{"compound": "Al6CuAg", "space_group": "Fm-3m", "method": "HSE06", "remark": "doubtful", "electronic DOS in a window of about ±0.4 eV centered on the Fermi energy [states/eV per atom]": 0.344}
{"compound": "NiMgSi", "space_group": "I4/mmm", "method": "LDA", "electronic DOS in a window of about ±0.4 eV centered on the Fermi energy [states/eV per atom]": 0.500}